First-principles data

Formula & Symmetry & Theory & Calculated band gap [eV] \\
\hline
CuHg$_{2}$BS$_{4}$ & I$\bar{4}$, #82 & r²SCAN+rVV10 & 0.45 \\